Calculated properties

- PdPtSi2 (space group Pmn21), -2% equibiaxial strain in (001): SevenNet-0 (machine-learned potential) energy relative to the unstrained cell 4.725 meV/atom, mean in-plane stress, positive in tension -2.486 GPa
- ClFeO3Sr2 (space group P4/nmm), -3% [110] uniaxial strain: PET-OMat-S (machine-learned potential) energy relative to the unstrained cell 7.557 meV/atom, uniaxial stress, positive in tension -4.904 GPa
- ordered Sc0.5In0.5N (space group P3m1), -0.75% equibiaxial strain in (0001): r2SCAN energy relative to the unstrained cell 1.260 meV/atom, mean in-plane stress, positive in tension -1.685 GPa
- BCd2LaRu2 (space group P4/mmm), +4.5% equibiaxial strain in (001): PET-MAD-S 1.6 (machine-learned potential) energy relative to the unstrained cell 46.11 meV/atom, mean in-plane stress, positive in tension 8.578 GPa
- osmium diantimonide (OsSb2) (space group Pnnm), +1% [100] uniaxial strain: PET-OMat-S (machine-learned potential) energy relative to the unstrained cell 1.204 meV/atom, uniaxial stress, positive in tension 1.805 GPa
- zinc-blende ZnS (space group F-43m), +1% biaxial strain in the (001) plane: PBE energy relative to the unstrained cell 1.095 meV/atom, mean in-plane stress, positive in tension 0.850 GPa
- BCoNi (space group Ima2), +1.6% biaxial strain in (001), no Poisson relaxation: PET-OMat-S (machine-learned potential) energy relative to the unstrained cell 7.463 meV/atom, mean in-plane stress, positive in tension 8.286 GPa
- CuPb3Zr5 (space group P63/mcm), -0.5% equibiaxial strain in (10-10): EAM (force field) energy relative to the unstrained cell -1.097 meV/atom, mean in-plane stress, positive in tension 1.077 GPa
- C5Hf2NbTi2 (space group R3m), +0.75% equibiaxial strain in (0001): MACE-MPA-0 (machine-learned potential) energy relative to the unstrained cell 2.133 meV/atom, mean in-plane stress, positive in tension 3.952 GPa
- MgZnTi2O6 (space group R3), +0.5% biaxial strain in the (0001) plane: PBE+U (remark: doubtful: it includes the strain energy of another functional's geometry) energy relative to the unstrained cell -0.066 meV/atom
- N2ScY (space group P4/mmm), +1.6% [110] uniaxial strain, lateral dimensions fixed: PBE energy relative to the unstrained cell 3.137 meV/atom, uniaxial stress, positive in tension 4.923 GPa
- Bi2Se (space group P-3m1), +2.4% equibiaxial strain in (10-10): GFN1-xTB (tight binding) energy relative to the unstrained cell -16.00 meV/atom, mean in-plane stress, positive in tension 1.682 GPa
- Ba2HfO6Pb (space group P4/mmm), +0.75% equibiaxial strain in (001): PET-OMAD-S (machine-learned potential) energy relative to the unstrained cell 1.538 meV/atom, mean in-plane stress, positive in tension 2.154 GPa
- IrNi2PtSi4 (space group Pm), +0.5% [001] uniaxial strain: MACE-MPA-0 (machine-learned potential) energy relative to the unstrained cell 0.138 meV/atom, uniaxial stress, positive in tension 0.670 GPa
- ZnO (space group F-43m), -3% uniaxial strain along [111]: PET-OMat-S (machine-learned potential) energy relative to the unstrained cell 5.582 meV/atom, uniaxial stress, positive in tension -4.729 GPa
- In5Sb4Bi (space group R3m), +0.75% uniaxial strain along [0001]: PBEsol energy relative to the unstrained cell 0.399 meV/atom, uniaxial stress, positive in tension 0.471 GPa